Computed values

Formula; Space group; Method; Remark; Result
Y3ScRh8; R3m, #160; DFT (r2SCAN); -; "real part of the dielectric function at 633 nm -15; imaginary part of the dielectric constant at a wavelength of 633 nm 31"
Cu2O(AsO4); Pc, #7; DFT (r2SCAN); -; "elastic stiffness constant C11 159 GPa; elastic stiffness constant C12 51.4 GPa; elastic stiffness constant C13 55.7 GPa; elastic stiffness constant C22 87.6 GPa; elastic stiffness constant C23 33.7 GPa; elastic stiffness constant C33 149 GPa"
LiZn4P3; R-3m; DFT (r2SCAN); -; "main component Vzz of the EFG tensor at Li 0.008 ×10²¹ V/m²; asymmetry parameter of the electric field gradient at Li 0.00; Li quadrupolar coupling constant CQ (absolute value) 0.0075 MHz; highest Li NQR frequency 0.0037 MHz"
Na2SmAcTe4; P2/m, #10; r2SCAN+rVV10; -; "m*_DOS (electrons) 0.71 m_0; effective conduction band density of states (300 K) 1.5e+19 cm⁻³; energy separation to the next conduction band 0.06 eV; hole effective mass 0.95 m_0; density of states effective mass of holes 2.5 m_0; effective density of states for holes at T = 300 K 1e+20 cm⁻³"
Sr3Pd2Au; Cmmm, #65; DFT (r2SCAN); -; "volume-normalised absorption cross-section of a small spherical particle in water over 400–700 nm 30 μm²/μm³; volume-normalised absorption cross-section of a small spherical particle in water over 700–1350 nm 7.2 μm²/μm³"
AlVO4; I-4, #82; DFT (r2SCAN); -; "main component Vzz of the EFG tensor at Al 0.00 ×10²¹ V/m²; main component Vzz of the EFG tensor at V -0.127 ×10²¹ V/m²; asymmetry parameter of the electric field gradient at V 0.00; V quadrupolar coupling constant CQ (absolute value) 0.160 MHz; highest V NQR frequency 0.034 MHz; main component Vzz of the EFG tensor at O 4.22 ×10²¹ V/m²"
FeRhIr; P3m1; DFT (r2SCAN); metallic, and in good metals electrons carry most of the heat; "B/G 2.26; longitudinal speed of sound 5.28 km s⁻¹; shear-wave speed cs 2.79 km s⁻¹; average sound speed v_avg 3.12 km s⁻¹; ΘD 390 K; amorphous limit of the lattice thermal conductivity 1.1 W/mK"
Ba2AlNbO6; Fm-3m; DFT (r2SCAN); -; "elastic stiffness constant C11 269 GPa; elastic stiffness constant C12 128 GPa; elastic stiffness constant C44 137 GPa"
CuMnS2; I-42d; DFT (r2SCAN); -; net spin moment 1.00 μB/atom
CsThSe2Cl; P2_1/m, #11; r2SCAN+rVV10; -; "main component Vzz of the EFG tensor at Cs -5.74 ×10²¹ V/m²; asymmetry parameter of the electric field gradient at Cs 0.51; Cs quadrupolar coupling constant CQ (absolute value) 0.476 MHz; highest Cs NQR frequency 0.099 MHz; main component Vzz of the EFG tensor at Th 12.4 ×10²¹ V/m²; asymmetry parameter of the electric field gradient at Th 0.64"
TlInPaCl6; P-31c; r2SCAN+rVV10; -; magnetization 0.038 T
MgAuZn4; Cmcm, #63; DFT (r2SCAN); -; "interband ε2 at 3 eV 8.4; interband ε2 at 5 eV 2.5"